First-principles data

According to HSE06, Nb8Cu in I4/mmm has a density of states within about 0.2 eV of the Fermi energy of 0.854 states/eV per atom.
At the BEEF-vdW level, SrCu2F6 in C2/m shows a density of states within about 0.2 eV of the Fermi energy of 0.330 states/eV per atom.